crystal, symmetry, system, theory, result
ordered Sn0.75Ge0.25O2, "I-42m, No. 121", at 10 GPa, PBE0, calculated lowest direct band-gap energy E_dir 4.019 eV
Al4Ba, "I4/mmm, No. 139", -, DFT (PBEsol), electronic density of states near the Fermi level (within about 0.2 eV) 0.272 states/eV per atom